DFT results

| Compound | System | Theory | Result |
|---|---|---|---|
| intermediate of the gas-phase ligand exchange MnCp2 + AlCl3 → MnCpCl + AlCpCl2 | sextet, with both the old and the new bonds | ωB97X-D3(BJ) | Al-C distance (bond that the reaction forms) 2.02 Å; Al-C Mayer bond order (bond that the reaction forms) 1.03 |
| the transition state of the gas-phase ligand exchange Rh(CH2CHCH2)3 + Al(N(CH3)2)3 → Rh(CH2CHCH2)2(N(CH3)2) + Al(CH2CHCH2)(N(CH3)2)2 | singlet path, step 1 of 2 | ωB97X-D3(BJ) | Al-C distance (bond that the reaction forms) 2.68 Å; Al-C Mayer bond order (bond that the reaction forms) 0.35 |
| the gas-phase protolysis Al(CH3)2F + HF → Al(CH3)F2 + CH4 | - | ωB97X-D3(BJ) | Al-C distance (reacting bond in the first reactant) 1.94 Å; Al-C Mayer bond order (reacting bond in the first reactant) 1.09; Hirshfeld charge on the Al in the first reactant 0.65 e; H-F distance (reacting bond in the second reactant) 0.93 Å; H-F Mayer bond order (reacting bond in the second reactant) 0.97 |